DFT results

| Crystal | Space group | System | Method | Result |
|---|---|---|---|---|
| YPdHgGe2 | #119 | cell parameters taken from YPdZnGe2 | r2SCAN meta-GGA | N(E) within ~0.2 eV of E_F 0.195 states/eV per atom |
| Sr2SbH | #129 | - | r2SCAN meta-GGA | electron effective mass 0.52 m_e |